First-principles data

Al₄In₃Sb₇ (space group R3m, No. 160) by GGA-PBEsol → transverse speed of sound in a polycrystal 2.257 km/s, elastic Debye temperature 237.3 K